step Ru(acac)2(CO)2* → Ru(CH3C(O)CHC(CH2)O)(acac)(CO)2* + H* on the (10-15) face of ruthenium precovered by 5.9 O atoms per nm², 1.69 nm² cell, acac: acetylacetonate by harmonic transition-state theory on RPBE//rev-vdW-DF2 (remark: the layer rearranges into a higher form than its reference, and a lower one may exist; the search may have missed a lower arrangement of the layer; may be too fast, as any rise to the separated fragments isn't counted; the reactant is unbound in this method, so this means little) -> log10 of the rate constant of the forward reaction in s⁻¹ at 200 °C 0.4, log10 of the rate constant of the forward reaction in s⁻¹ at 300 °C 2.6, log10 of the rate constant of the forward reaction in s⁻¹ at 400 °C 4.1